Simulation summary

compound & space group & case & method & remark & result \\
\hline
GeSi₂ & No. 8 & neutral Si vacancy (V_{Si}) (site 8 of 8), calculated in a cell of 36 atoms & DFT-r2SCAN & doubtful & total magnetization of the cell 0.500 Bohr magnetons; highest spin magnetic moment among all atomic sites 0.077 Bohr magnetons \\
MgNi(110) & No. 221 & 10.6 Å thick film & DFT (LDA) & - & surface energy σ 1.38 J/m2 \\